trigonal Zr2TaCN2 (P-3m1)
functional: r2SCAN
density: 9.42 g/cm³
cohesive energy: 7.44 eV/atom
states at Fermi level: 0.29 per eV per atom